DFT results

dimer-reconstructed Ge(100)-(2×1) surface with each dimer atom capped by one Cl, etch step (*Ge)2GeCl2 + HCl(g) → (*Ge)GeCl3 + *GeH (HCl breaking the Ge-Ge back bond; once the site has reacted with 1 Cl2), 1.28 nm² surface cell; transition-state theory on rev-vdW-DF2//r2SCAN+rVV10 (remark: r2SCAN+rVV10 missed its lab check on barriers; a lower path may exist; includes the strain of a crowded layer); log10 of the reaction rate per free site (s⁻¹) from the gas at 1 Torr and 25 °C -8.6; log10 of the reaction rate per free site (s⁻¹) from the gas at 1 Torr and 250 °C -3.5; log10 of the reaction rate per free site (s⁻¹) from the gas at 1 Torr and 600 °C -0.6; log10 of the first-order rate constant in s⁻¹ for reaction of the adsorbed reactant at 25 °C -1.7
extra Ru atom in organosilicate glass (SiCOH) whose bridges are one-quarter CH2, q = 0, ensemble mean over amorphous models, lowest-energy site in each; DD-PBE0 on r2SCAN geometries (remark: not checked against measurements; the glass is a bond-switching model; this method may prefer other sites); solution energy relative to a free Ru atom -0.77 eV
complexation equilibrium [Ba(H2O)9]²⁺ + HPO4²⁻ ⇌ [Ba(HPO4)(H2O)8] + H2O in water, ligand, in any protonation state: phosphate; PBE0-D3(BJ)/SMD//B3LYP-D4 with no outer waters (remark: the same calculation in ωB97M-V/SMD missed its lab check; the method's mean absolute error on like measurements is 8.8 log units); lg K for complex formation at 25 °C 7.7
C2H5* → CH3CH* + H* on Si/Ti-terminated Ti5Si3(0001); harmonic transition-state theory on rev-vdW-DF2 (remark: this method missed its lab check on barriers; the program warned about an electronic state; the barrier may be too low, as DFT didn't follow the whole path); log10 k_f(200 °C) in s⁻¹ 4.3; log10 k_f(300 °C) in s⁻¹ 5.9; log10 k_f(400 °C) in s⁻¹ 7.0; log10 of the reverse rate constant in s⁻¹ at 300 °C, per site at unit coverages -1.7
Si3N4(0001) (β phase, NH2: 6.0 nm⁻², NH: 6.0 nm⁻²), Si atom (in Cl4Si2; bonded to Cl and Si, and to 2 N of the surface) of the adsorbed product of the step N-H* + N-Si(SiCl3)Cl2* → (N)2Si(SiCl3)Cl* + HCl (earlier: Si2Cl6 binds at N-H and loses Cl as HCl; SiCl3 = trichlorosilyl), surface coverage 0.67 nm⁻²; PBEsol ΔSCF on r2SCAN+rVV10 geometries (remark: its lab check passed, but had no case like this; the product may have lower forms); binding energy E_b of the silicon 2p3/2 level with respect to the vacuum level of the surface without adsorbates (calibrated to one measured line) 104.90 eV; Si 2p3/2 CLS relative to the substrate component 0.35 eV
gas-phase reaction SnCl3(StBu) → SnCl3(SH) + Me2C=CH2; transition-state theory on ωB97M(2)//PBE0-D3(BJ) (remark: not checked against measurements); log10 k∞ (s⁻¹) at 200 °C -6.5; log10 k∞ (s⁻¹) at 300 °C -2.9; log10 k∞ (s⁻¹) at 400 °C -0.3
ZrO2 in the tetragonal P42/nmc structure with Mg replacing 3.12% of the cations, charge-balanced by vacancies on 1.56% of the O sites, Zr31MgO63 SQS supercell, one configuration, matched to the polar phase's (001) plane at -1% biaxial strain, own lowest-energy orientation; r2SCAN+rVV10; density ρ 6.028 g/cm^3; effective polar phonon frequency 222 cm-1
Mo(cyclo[CCHCHCHCH])Cp adsorbed on Si-terminated Mo3Si(110); RPBE//rev-vdW-DF2 (remark: the same calculation in rev-vdW-DF2 missed its lab check); formation energy (reference species: Mo(s), CH4(g), H2(g)) 12.63 eV